{"formula": "HfZrO4 (hafnium zirconate)", "sg": "Pc", "case": "Si_Hf–Ga_Hf center, polar orthorhombic phase, Hf and Zr in alternate (001) planes, charge -1, C1 symmetry, atom: the defect's Si, with 4 O as neighbours", "xc": "r²SCAN", "largest eigenvalue of the on-site force-constant matrix (all other atoms held fixed) [eV/Å²]": 43.4, "on-site force constant along the intermediate principal axis (all other atoms fixed) [eV/Å²]": 40.1, "on-site force constant along the softest direction (all other atoms fixed) [eV/Å²]": 30.3}
{"formula": "sapphire (aluminum(III) oxide)", "case": "C_Al–C_Al center, charge +4, Ci symmetry, atom: one of the defect's two C, with 3 O as neighbours", "xc": "r²SCAN", "largest eigenvalue of the on-site force-constant matrix (all other atoms held fixed) [eV/Å²]": 74.5, "on-site force constant along the intermediate principal axis (all other atoms fixed) [eV/Å²]": 58.8, "on-site force constant along the softest direction (all other atoms fixed) [eV/Å²]": 24.1}
{"formula": "4H-carborundum", "case": "Sc_Si–P_Si center, 4H polytype, charge 0, C1 symmetry, atom: the defect's P, with 4 C as neighbours", "xc": "r²SCAN", "largest eigenvalue of the on-site force-constant matrix (all other atoms held fixed) [eV/Å²]": 35.3, "on-site force constant along the intermediate principal axis (all other atoms fixed) [eV/Å²]": 29.5, "on-site force constant along the softest direction (all other atoms fixed) [eV/Å²]": 28.4}
{"formula": "2H-MoS2", "sg": "P63/mmc", "case": "N on S's site next to O on S's site, 2H polytype, at the measured lattice, charge -1, C3v symmetry, atom: the defect's N, with 3 Mo and 1 O as neighbours", "xc": "r²SCAN", "largest eigenvalue of the on-site force-constant matrix (all other atoms held fixed) [eV/Å²]": 19.2, "on-site force constant along the intermediate principal axis (all other atoms fixed) [eV/Å²]": 14.1, "on-site force constant along the softest direction (all other atoms fixed) [eV/Å²]": 13.9}
{"formula": "ferroelectric orthorhombic hafnium(IV) oxide", "case": "Sc_Hf–N_O center, charge +2, at a 3-fold site of O, C1 symmetry, atom: the defect's N, with 2 O, 1 Sc and 1 Hf as neighbours", "xc": "r²SCAN", "largest eigenvalue of the on-site force-constant matrix (all other atoms held fixed) [eV/Å²]": 32.3, "on-site force constant along the intermediate principal axis (all other atoms fixed) [eV/Å²]": 16.3, "on-site force constant along the softest direction (all other atoms fixed) [eV/Å²]": 15.3}
{"formula": "wurtzite GaN", "sg": "P63mc", "case": "interstitial Be, charge +2, C3v symmetry, atom: the defect's Be, with 3 N and 6 Ga as neighbours", "xc": "r²SCAN", "largest eigenvalue of the on-site force-constant matrix (all other atoms held fixed) [eV/Å²]": 17.5, "on-site force constant along the intermediate principal axis (all other atoms fixed) [eV/Å²]": 17.2, "on-site force constant along the softest direction (all other atoms fixed) [eV/Å²]": 8.12}
{"formula": "bixbyite yttrium sesquioxide", "case": "N_O–Ca_Y center, charge +1, C1 symmetry, atom: the defect's N, with 1 O, 1 Ca and 2 Y as neighbours", "xc": "r²SCAN", "largest eigenvalue of the on-site force-constant matrix (all other atoms held fixed) [eV/Å²]": 28.5, "on-site force constant along the intermediate principal axis (all other atoms fixed) [eV/Å²]": 6.68, "on-site force constant along the softest direction (all other atoms fixed) [eV/Å²]": 3.42}
{"formula": "hexagonal lanthanum sesquioxide", "sg": "P-3m1", "case": "H_i–Hf_La center, charge 0, at a 4-fold site of O, Cs symmetry, atom: the defect's H, with 6 La and 6 O as neighbours", "xc": "r²SCAN", "largest eigenvalue of the on-site force-constant matrix (all other atoms held fixed) [eV/Å²]": 4.23, "on-site force constant along the intermediate principal axis (all other atoms fixed) [eV/Å²]": 3.00, "on-site force constant along the softest direction (all other atoms fixed) [eV/Å²]": 2.29, "H − D isotopic difference in harmonic zero-point vibrational energy (ZPVE) [meV]": 49}
{"formula": "Ge (germanium)", "case": "F_i–Si_Ge center, at the measured lattice, charge -1, C3v symmetry, atom: the defect's Si, with 1 F and 4 Ge as neighbours", "xc": "r²SCAN", "remark": "the cell may be too small; may depend on the cell's size and k-points", "largest eigenvalue of the on-site force-constant matrix (all other atoms held fixed) [eV/Å²]": 14.3, "on-site force constant along the intermediate principal axis (all other atoms fixed) [eV/Å²]": 14.3, "on-site force constant along the softest direction (all other atoms fixed) [eV/Å²]": 11.3}
{"formula": "HfSiO4 (hafnium(IV) silicate)", "sg": "I41/amd", "case": "v_Hf–P_Si center, charge -3, C2v symmetry, atom: the defect's P, with 4 O as neighbours", "xc": "r²SCAN", "largest eigenvalue of the on-site force-constant matrix (all other atoms held fixed) [eV/Å²]": 79.9, "on-site force constant along the intermediate principal axis (all other atoms fixed) [eV/Å²]": 64.8, "on-site force constant along the softest direction (all other atoms fixed) [eV/Å²]": 46.6}